TiTaNi2Al4 (space group No. 25)
functional: MACE-MPA-0 (machine-learned potential)
VRH shear modulus G: 44.61 GPa
Young's modulus (Voigt–Reuss–Hill average): 121.6 GPa
VRH Poisson's ratio: 0.363
polycrystalline longitudinal sound velocity: 5.627 km/s
polycrystalline shear wave velocity: 2.612 km/s
ΘD (elastic): 359.9 K

Al3In2As2Sb3 (space group No. 8)
functional: PET-MAD-S 1.6+D3(BJ) (machine-learned potential)
VRH shear modulus G: 26.40 GPa
Young's modulus (Voigt–Reuss–Hill average): 68.12 GPa
ω_max(Γ) of the simulation cell: 345.3 cm⁻¹
ΔE_mix vs. Cm In5As2Sb3 and Cm Al5As2Sb3: 4.993 meV atom⁻¹
VRH Poisson's ratio: 0.290
calculated Vickers hardness (empirical relation): 3.987 GPa

Sn6SiO8 (space group No. 216)
functional: GGA-PBEsol
VRH shear modulus G: 21.27 GPa
Young's modulus (Voigt–Reuss–Hill average): 54.69 GPa
elastic stiffness constant C11: 61.56 GPa
elastic stiffness constant C12: 32.92 GPa

In5Te2SeS2 (space group No. 166)
functional: PET-OMAD-S (machine-learned potential)
VRH shear modulus G: 18.03 GPa
Young's modulus (Voigt–Reuss–Hill average): 48.51 GPa
elastic stiffness constant C11: 77.30 GPa
elastic stiffness constant C12: 42.24 GPa
elastic stiffness constant C13: 41.96 GPa
elastic stiffness constant C33: 64.70 GPa

Be2Mg4Te3Se2S (space group No. 8)
functional: PET-OMAD-S (machine-learned potential)
VRH shear modulus G: 16.09 GPa
Young's modulus (Voigt–Reuss–Hill average): 43.30 GPa
ω_max(Γ) of the simulation cell: 513.2 cm⁻¹
ΔE_mix vs. Cm BeMg2Te2Se and Cm BeMg2SeS2: -6.564 meV atom⁻¹
VRH Poisson's ratio: 0.345
polycrystalline longitudinal sound velocity: 4.256 km/s

LiOH (space group No. 40)
functional: GGA-PBEsol
VRH shear modulus G: 31.28 GPa
Young's modulus (Voigt–Reuss–Hill average): 78.04 GPa
VRH Poisson's ratio: 0.247
polycrystalline longitudinal sound velocity: 7.304 km/s
polycrystalline shear wave velocity: 4.232 km/s
ΘD (elastic): 711.6 K

Co3Ni2Cu5 (space group P3m1)
functional: PET-OMat-S (machine-learned potential)
VRH shear modulus G: 66.23 GPa
Young's modulus (Voigt–Reuss–Hill average): 175.5 GPa
elastic stiffness constant C11: 272.8 GPa
elastic stiffness constant C12: 135.7 GPa
elastic stiffness constant C13: 96.95 GPa
elastic stiffness constant C33: 295.8 GPa

SrAgIn (space group P-62m)
functional: PET-OMAD-S (machine-learned potential)
VRH shear modulus G: 17.29 GPa
Young's modulus (Voigt–Reuss–Hill average): 45.75 GPa
elastic stiffness constant C11: 64.05 GPa
elastic stiffness constant C12: 27.05 GPa
elastic stiffness constant C13: 38.64 GPa
elastic stiffness constant C33: 50.89 GPa

Sc3In2Ga2N7 (space group R3m)
functional: PET-MAD-S 1.6 (machine-learned potential)
VRH shear modulus G: 103.4 GPa
Young's modulus (Voigt–Reuss–Hill average): 267.1 GPa
elastic stiffness constant C11: 394.0 GPa
elastic stiffness constant C12: 149.0 GPa
elastic stiffness constant C13: 105.5 GPa
elastic stiffness constant C33: 415.4 GPa

Ti8Al2C3NO2 (space group Cm)
functional: MACE-MPA-0 (machine-learned potential)
VRH shear modulus G: 87.89 GPa
Young's modulus (Voigt–Reuss–Hill average): 220.3 GPa
ω_max(Γ) of the simulation cell: 636.1 cm⁻¹
ΔE_mix vs. P-6m2 Ti4AlC2O and P-6m2 Ti4AlN2O: -2.859 meV atom⁻¹
VRH Poisson's ratio: 0.253
polycrystalline longitudinal sound velocity: 7.626 km/s

La8Sb5S3 (space group No. 166)
functional: MACE-MPA-0 (machine-learned potential)
VRH shear modulus G: 31.60 GPa
Young's modulus (Voigt–Reuss–Hill average): 80.08 GPa
elastic stiffness constant C11: 96.03 GPa
elastic stiffness constant C12: 32.08 GPa
elastic stiffness constant C13: 44.21 GPa
elastic stiffness constant C33: 82.65 GPa

MoPt3Pd3 (space group No. 176)
functional: EAM (force field)
VRH shear modulus G: 49.12 GPa
Young's modulus (Voigt–Reuss–Hill average): 137.1 GPa
elastic stiffness constant C11: 311.9 GPa
elastic stiffness constant C12: 202.8 GPa
elastic stiffness constant C13: 157.2 GPa
elastic stiffness constant C33: 314.9 GPa

Ra4Mg4Sb3PH4 (space group No. 156)
functional: PET-MAD-S 1.6 (machine-learned potential)
VRH shear modulus G: 17.70 GPa
Young's modulus (Voigt–Reuss–Hill average): 45.64 GPa
elastic stiffness constant C11: 70.91 GPa
elastic stiffness constant C12: 28.80 GPa
elastic stiffness constant C13: 24.32 GPa
elastic stiffness constant C33: 41.90 GPa

LaAu4 (space group No. 139)
functional: PET-MAD-S 1.6 (machine-learned potential)
VRH shear modulus G: 15.01 GPa
Young's modulus (Voigt–Reuss–Hill average): 42.86 GPa
elastic stiffness constant C11: 145.1 GPa
elastic stiffness constant C12: 93.29 GPa
elastic stiffness constant C13: 71.27 GPa
elastic stiffness constant C33: 137.1 GPa

Ga5PAs2Sb2 (space group I-4m2)
functional: GGA-PBEsol
VRH shear modulus G: 37.89 GPa
Young's modulus (Voigt–Reuss–Hill average): 94.66 GPa
elastic stiffness constant C11: 120.0 GPa
elastic stiffness constant C12: 23.82 GPa
elastic stiffness constant C13: 44.78 GPa
elastic stiffness constant C33: 98.94 GPa

Hf2BC3 (space group No. 44)
functional: MACE-MPA-0 (machine-learned potential)
VRH shear modulus G: 120.8 GPa
Young's modulus (Voigt–Reuss–Hill average): 312.5 GPa
ω_max(Γ) of the simulation cell: 1011 cm⁻¹
VRH Poisson's ratio: 0.293
polycrystalline longitudinal sound velocity: 5.819 km/s
polycrystalline shear wave velocity: 3.146 km/s

Cs2BaCd2S4 (space group C2/m)
functional: GGA-PBEsol
VRH shear modulus G: 13.13 GPa
Young's modulus (Voigt–Reuss–Hill average): 33.02 GPa
VRH Poisson's ratio: 0.257
polycrystalline longitudinal sound velocity: 2.991 km/s
polycrystalline shear wave velocity: 1.710 km/s
ΘD (elastic): 179.9 K

LiBaBi (space group No. 129)
functional: GGA-PBEsol
VRH shear modulus G: 19.05 GPa
Young's modulus (Voigt–Reuss–Hill average): 47.10 GPa
elastic stiffness constant C11: 60.48 GPa
elastic stiffness constant C12: 14.08 GPa
elastic stiffness constant C13: 18.82 GPa
elastic stiffness constant C33: 44.86 GPa

BaCa2Mg (space group P4mm)
functional: PET-OMat-S (machine-learned potential)
VRH shear modulus G: 7.52 GPa
Young's modulus (Voigt–Reuss–Hill average): 19.39 GPa
elastic stiffness constant C11: 21.54 GPa
elastic stiffness constant C12: 10.90 GPa
elastic stiffness constant C13: 14.04 GPa
elastic stiffness constant C33: 17.33 GPa

CuAg3Cd2Sn2Se8 (space group No. 5)
functional: PET-OMat-S (machine-learned potential)
VRH shear modulus G: 15.15 GPa
Young's modulus (Voigt–Reuss–Hill average): 40.92 GPa
ω_max(Γ) of the simulation cell: 216.4 cm⁻¹
ΔE_mix vs. I-42m Cu2CdSnSe4 and I-42m Ag2CdSnSe4: 3.038 meV atom⁻¹
VRH Poisson's ratio: 0.350
polycrystalline longitudinal sound velocity: 3.459 km/s

PdSe2 (space group No. 205)
functional: GGA-PBEsol
remark: doubtful: differences from other cells or methods may come from unequal k-meshes, smearings or other settings
VRH shear modulus G: 24.08 GPa
Young's modulus (Voigt–Reuss–Hill average): 66.71 GPa
elastic stiffness constant C11: 123.2 GPa
elastic stiffness constant C12: 83.76 GPa
elastic stiffness constant C44: 27.51 GPa

Li3AlCu12 (space group No. 229)
functional: SevenNet-l3i5 (machine-learned potential)
VRH shear modulus G: 33.20 GPa
Young's modulus (Voigt–Reuss–Hill average): 90.10 GPa
ω_max(Γ) of the simulation cell: 445.5 cm⁻¹
ΔE_mix vs. Pm-3m LiCu3 and Pm-3m AlCu3: -1.146 meV atom⁻¹
VRH Poisson's ratio: 0.357
polycrystalline longitudinal sound velocity: 4.634 km/s

Sc2IrCoGa4 (space group No. 38)
functional: PET-OMat-S (machine-learned potential)
VRH shear modulus G: 37.08 GPa
Young's modulus (Voigt–Reuss–Hill average): 100.1 GPa
VRH Poisson's ratio: 0.349
polycrystalline longitudinal sound velocity: 4.527 km/s
polycrystalline shear wave velocity: 2.179 km/s
ΘD (elastic): 286.6 K

TiMnIrSn (space group No. 216)
functional: PET-OMat-S (machine-learned potential)
VRH shear modulus G: 98.91 GPa
Young's modulus (Voigt–Reuss–Hill average): 255.8 GPa
elastic stiffness constant C11: 329.9 GPa
elastic stiffness constant C12: 144.4 GPa
elastic stiffness constant C44: 103.2 GPa
VRH Poisson's ratio: 0.293

Sr3Pd6Sn3AsP2 (space group No. 42)
functional: PET-MAD-S 1.6 (machine-learned potential)
VRH shear modulus G: 27.08 GPa
Young's modulus (Voigt–Reuss–Hill average): 72.58 GPa
ω_max(Γ) of the simulation cell: 261.5 cm⁻¹
ΔE_mix vs. I4mm SrPd2SnP and I4mm SrPd2SnAs: -3.425 meV atom⁻¹
VRH Poisson's ratio: 0.340
polycrystalline longitudinal sound velocity: 3.913 km/s

Ag2HgSiOTe2Se (space group No. 8)
functional: SevenNet-0 (machine-learned potential)
VRH shear modulus G: 7.28 GPa
Young's modulus (Voigt–Reuss–Hill average): 20.00 GPa
ω_max(Γ) of the simulation cell: 842.8 cm⁻¹
ΔE_mix vs. Cm Ag2HgSiOTe3 and Cm Ag2HgSiOSe3: -7.176 meV atom⁻¹
VRH Poisson's ratio: 0.373
polycrystalline longitudinal sound velocity: 2.418 km/s

Mg4HgPbSe4Te2 (space group No. 8)
functional: SevenNet-0 (machine-learned potential)
VRH shear modulus G: 11.30 GPa
Young's modulus (Voigt–Reuss–Hill average): 30.76 GPa
ω_max(Γ) of the simulation cell: 266.8 cm⁻¹
ΔE_mix vs. Cmc21 Mg2PbSe2Te and Cmc21 Mg2HgSe2Te: 7.547 meV atom⁻¹
VRH Poisson's ratio: 0.361
polycrystalline longitudinal sound velocity: 3.320 km/s

La3AgAl3Ge2 (space group No. 189)
functional: SevenNet-0 (machine-learned potential)
VRH shear modulus G: 9.35 GPa
Young's modulus (Voigt–Reuss–Hill average): 26.61 GPa
elastic stiffness constant C11: 57.75 GPa
elastic stiffness constant C12: 52.60 GPa
elastic stiffness constant C13: 55.75 GPa
elastic stiffness constant C33: 96.47 GPa

Sc6SeS5 (space group No. 12)
functional: SevenNet-l3i5 (machine-learned potential)
VRH shear modulus G: 31.86 GPa
Young's modulus (Voigt–Reuss–Hill average): 85.65 GPa
VRH Poisson's ratio: 0.344
polycrystalline longitudinal sound velocity: 5.889 km/s
polycrystalline shear wave velocity: 2.869 km/s
ΘD (elastic): 364.8 K

Ag3PtCu2Al10 (space group No. 38)
functional: MACE-MPA-0 (machine-learned potential)
VRH shear modulus G: 15.67 GPa
Young's modulus (Voigt–Reuss–Hill average): 44.61 GPa
ω_max(Γ) of the simulation cell: 317.2 cm⁻¹
ΔE_mix vs. Cmmm Ag2CuAl5 and Cmmm Pt2CuAl5: 6.469 meV atom⁻¹
VRH Poisson's ratio: 0.423
polycrystalline longitudinal sound velocity: 4.395 km/s

Hf5PtZn4 (space group No. 123)
functional: PET-OMat-S (machine-learned potential)
VRH shear modulus G: 39.05 GPa
Young's modulus (Voigt–Reuss–Hill average): 105.9 GPa
elastic stiffness constant C11: 146.4 GPa
elastic stiffness constant C12: 113.2 GPa
elastic stiffness constant C13: 107.9 GPa
elastic stiffness constant C33: 148.9 GPa

Cs2KIrF6 (space group No. 225)
functional: BLYP
VRH shear modulus G: 15.96 GPa
Young's modulus (Voigt–Reuss–Hill average): 41.39 GPa
elastic stiffness constant C11: 67.16 GPa
elastic stiffness constant C12: 17.25 GPa
elastic stiffness constant C44: 11.74 GPa